Simulation summary

Crystal; Space group; System; Functional; Remark; Result
magnesium manganese indium sulfide MgMnIn4S8; R3m; point defect Hg_In (4-fold site), site fraction 1/8; HSE06; not the ground state; "density of states within about 0.4 eV of the Fermi level 0.095 states/eV per atom; spin polarisation near the Fermi level 99.84 %; net spin moment of the cell 9 μB; largest spin moment on one atom 4.549 μB"
Sc3Ir2Cu; Cmmm; neutral He interstitial, 24-atom cell; PBEsol; -; density of states within about 0.4 eV of the Fermi level 0.466 states/eV per atom
Y2Pt6P; C2/m; -; PBEsol; -; "density of states within about 0.4 eV of the Fermi level 0.374 states/eV per atom; shear modulus (Hill average) 60.94 GPa; Young's modulus (Hill average) 165.0 GPa; Poisson's ratio (Hill average) 0.354"
Mn-Co-Ga compound MnCoGa2; P4/mmm; point defect V_Ga⁰, calculated in a cell of 32 atoms; r2SCAN; doubtful; "density of states within about 0.4 eV of the Fermi level 0.601 states/eV per atom; spin polarisation near the Fermi level -11.52 %; net spin moment of the cell 21.73 μB; largest spin moment on one atom 3.503 μB"